First-principles data

1. MnAl<sub>6</sub> (Cmcm), In on the Al site (site 1 of 3), substituted fraction x = 1/24: PBEsol substitution energy 0.9 eV
2. ordered GeSe<sub>0.25</sub>Te<sub>0.25</sub>S<sub>0.5</sub> (Pm): HLE16 median optical transition energy E<sub>med</sub> 1.838 eV
3. ordered Mg<sub>3</sub>Pd<sub>4</sub>Sb<sub>0.5</sub>As<sub>0.5</sub> (P2/m): r2SCAN formation energy per atom -0.7 eV per atom
4. BiGaO<sub>3</sub> (Pcca), Hf on the Bi site, substituted fraction x = 1/8: HSE06 (remark: doubtful: it includes the strain energy of another functional's geometry) substitution energy -4.6 eV
5. ScTi<sub>3</sub> (P6<sub>3</sub>/mmc), Hf on the Sc site, substituted fraction x = 1/6: r2SCAN electronic density of states near the Fermi level (within about 0.4 eV) 1.087 states/eV per atom
6. CaC<sub>4</sub>O<sub>4</sub> (I4<sub>1</sub>/amd), neutral C monovacancy (3-fold site), supercell of 36 atoms: r2SCAN calculated largest energy gap near the Fermi level 2.192 eV, calculated ε(lowest unoccupied) − ε(highest occupied) 2.192 eV
7. HPbSeBr (C2/m), neutral Pb vacancy, 24-atom cell, from the pure elements: LDA (remark: doubtful: it includes the strain energy of another functional's geometry) formation energy 2.1 eV
8. V<sub>2</sub>Al<sub>3</sub> (C2/m): optPBE-vdW formation energy per atom -0.2 eV per atom
9. RbCrI3 (P-1): HSE06 maximum spin magnetic moment on a single atom 3.716 μB
10. Rb<sub>2</sub>TeAt<sub>6</sub> (I4/m), (101) facet, film 13.5 angstroms in thickness: HSEsol IP 6.0 eV
11. Ca4Fe4P4C3N (I4mm): PBEsol volume per atom 14 A^3/atom
12. Co3Si (Cmcm): LDA electronic density of states near the Fermi level (within about 0.2 eV) 0.900 states/eV per atom, DOS spin polarization near E<sub>F</sub> -45.70 %, maximum spin magnetic moment on a single atom 1.401 μB
13. YNb<sub>2</sub>Pd<sub>9</sub> (I4/mmm), neutral Pd monovacancy (site 4 of 4), relative to the pure elements, supercell of 24 atoms: PBEsol formation energy 2.1 eV
14. RhCo8 (I4/mmm), (100) surface, 14.9 Å film: PBEsol work function 4.5 eV
15. Cs2SrZn2Se4 (C2/m), (110) surface, 12.2 Å film: HSE12s calculated energy gap 2.9 eV
16. ordered Cs<sub>0.75</sub>Rb<sub>0.25</sub>Br (Im-3m), Se on the Br site, substituted fraction x = 1/16: r2SCAN a 8.575 Å, mean dopant-site bond length (CN = 8) 3.725 Å, ΔV<sub>atom</sub>/V<sub>atom</sub> 0.265 %